Cs<sub>3</sub>CePa<sub>3</sub>Se<sub>8</sub> [R-3m] by r2SCAN+rVV10 → Drude plasma energy ħΩ_p 0.86 eV, square root of the mean-square Fermi velocity 1.43 ×10⁵ m/s, electrical resistivity times electron MFP 102 ×10⁻¹⁶ Ω m², lowest free-carrier plasma energy 0.66 eV, plasma frequency along the direction where it is highest 0.94 eV, product of resistivity and electron mean free path along the most favourable axis 85.5 ×10⁻¹⁶ Ω m²
Y<sub>4</sub>Mg<sub>3</sub>Ag<sub>10</sub> [Cmce] by r²SCAN → Y 4d electron count per atom (filled states) 2.3, occupied Y 4d band centre relative to E<sub>F</sub> -2.12 eV, Ag 4d electron count per atom (filled states) 9.8, occupied Ag 4d band centre relative to E<sub>F</sub> -5.23 eV
C<sub>6</sub>H<sub>2</sub>O<sub>2</sub>Cl<sub>4</sub>·3H<sub>2</sub>O [P-1] by r2SCAN+rVV10 → convex hull distance ΔE<sub>hull</sub> 156 meV per atom, cohesive energy per atom 4.32 eV/atom, density ρ 1.96 g/cm3
Ba<sub>2</sub>Pt<sub>6</sub>SnSi [C2/m], 119Sn Mössbauer spectrum by r²SCAN → isomeric shift of Sn referred to CaSnO<sub>3</sub> or SnO<sub>2</sub> 1.50 mm/s, quadrupole splitting ΔE<sub>Q</sub> of Sn 1.26 mm/s, zz component of the Sn electric-field-gradient tensor in its principal axis system -15.1 ×10²¹ V/m², asymmetry parameter η of the Sn EFG tensor 0.23